Calculated properties

| crystal | system | functional | ΔE$_{relax}$ (cation, neutral geometry → cation geometry) [eV] | energy change on structural relaxation of the anion after vertical electron attachment [eV] |
|---|---|---|---|---|
| gaseous GeCl2Br2 | name: dibromodichlorogermane | ωB97M-V//ωB97X-D3(BJ) | -0.67 | -1.16 |